Simulation summary

intermetallic AgAu$_{5}$Sn$_{2}$ in I4/mmm, no. 139 / HISS / calculated bandgap energy: 0.00 eV
potassium aluminum oxide KAlO$_{2}$ in P6$_{3}$/mmc, no. 194 / HSE06 / calculated bandgap energy: 6.33 eV
Cs$_{2}$Ge$_{2}$O$_{3}$ in R$\bar{3}$m, no. 166, same cell size and shape as Cs$_{2}$Sn$_{2}$O$_{3}$ / r²SCAN / calculated bandgap energy: 0.79 eV
lithium yttrium telluride LiYTe$_{2}$ in R$\bar{3}$m, no. 166 / HSE06 / calculated bandgap energy: 1.66 eV
silver aluminum telluride AgAlTe$_{2}$ in R$\bar{3}$m, no. 166 / HSE06 / calculated bandgap energy: 0.80 eV; vs measured: AgAlTe2 (chalcopyrite, I-42d): band gap 2.27 eV (300 K)
vanadium rhenium copper arsenide V$_{2}$ReCuAs$_{2}$ in Imma, no. 74 / HSEsol / calculated bandgap energy: 0.00 eV
CO$_{3}$Sr in R3m, no. 160, -1% [1$\bar{1}$00] uniaxial strain / HSE12s / calculated bandgap energy: 6.68 eV
strontium iridium germanide SrIrGe$_{3}$ in I4mm, no. 107, same cell size and shape as SrNiGe$_{3}$ / N12 / calculated bandgap energy: 0.00 eV
Ag$_{2}$CdGeS$_{2}$Se$_{2}$ in C2, no. 5 / ωB97X / calculated bandgap energy: 5.53 eV
In2Te in C2/m, -4.5% biaxial strain in the (001) plane, other dimensions held / HSE06 / calculated bandgap energy: 0.00 eV
intermetallic Ti$_{2}$CoGa in F$\bar{4}$3m, no. 216 / OFR2 / calculated bandgap energy: 0.00 eV
GeSi$_{3}$Sn$_{2}$ in I$\bar{4}$m2, no. 119, (001) biaxial strain, ε = +1% / r²SCAN / calculated bandgap energy: 0.39 eV
palladium sulfide Pd$_{3}$S in Cmcm, no. 63 / r²SCAN / calculated bandgap energy: 0.00 eV
niobium iridium germanide NbIrGe in F$\bar{4}$3m, no. 216, same cell size and shape as NbIrSn / rSCAN / calculated bandgap energy: 0.88 eV
strontium silver oxide SrAgO$_{2}$ in P4/mmm, no. 123 / LDA / calculated bandgap energy: 0.00 eV
intermetallic Rh$_{2}$Cd$_{3}$AuZn$_{6}$ in I4mm, no. 107 / HSE06 / calculated bandgap energy: 0.00 eV